{"compound": "W (110), bare", "system": "AlCl3 adsorbed on a full inhibitor layer of aniline (bound by aniline → C6H6N* + ½ H2; 2.7 per nm²), less one molecule per cell,, supercell area 1.48 nm², p_gas = 10 Pa", "method": "transition-state theory on rev-vdW-DF2//r2SCAN+rVV10", "remark": "not checked against measurements; with estimated vibrations", "common logarithm of the fraction of sites occupied by the intact molecule at equilibrium at 250 °C, disregarding reactions": 0.0}